AuIn₄Sb₅ (space group Imm2, #44)
functional: HSE06
electronic density of states near the Fermi level (within about 0.2 eV): 0.348 states/eV per atom

PtHgS2 (space group P3m1)
functional: HSE06
remark: doubtful: it relaxed to a cell whose proportions differ from the given one's by over 8%
theoretical VBM–CBM gap: 0.8 eV

GaIn₃Se₄ (space group R3m, #160), +0.8% [112̄0] uniaxial strain
functional: r2SCAN+D3(BJ)
lattice parameter along the a axis: 3.953 angstrom
lattice parameter c: 50.05 angstrom
density: 5.344 g cm⁻³
mean NN distance: 2.598 angstrom
shortest Ga–X distance (X in the first shell): 2.518 angstrom
longest center-to-vertex distance in the Ga coordination polyhedron: 2.616 angstrom

Ni₂B (space group P6̄2m, #189)
functional: MACE-MPA-0 (machine-learned potential)
Voigt–Reuss–Hill shear modulus: 73.41 GPa
aggregate Young's modulus Y (VRH): 199.3 GPa
C11: 309.6 GPa
C12: 203.0 GPa
C13: 211.3 GPa
C33: 246.2 GPa

Ge3Sn (space group P3m1)
functional: PBEsol
frequency of the lowest Γ-point optical mode (negative values denote imaginary frequencies): 29.79 cm⁻¹

Pd3Zn (space group Pm-3m), +0.75% biaxial strain in the (001) plane
functional: HSE06
volume per atom: 15 A^3/atom

ZnMgCa₂Cs₄As₄ (space group I4̄2m, #121)
functional: revTPSS
theoretical VBM–CBM gap: 1.1 eV

Zn₃MgTe₂SSe (space group Amm2, #38)
functional: HSE06
theoretical VBM–CBM gap: 2.0 eV